Calculations on Mg3Cd3HfO8 (C2/m) with AM05 yield an alloy formation enthalpy from the Fm-3m parent compounds Mg6HfO8 and Cd6HfO8 of 55.58 meV atom⁻¹.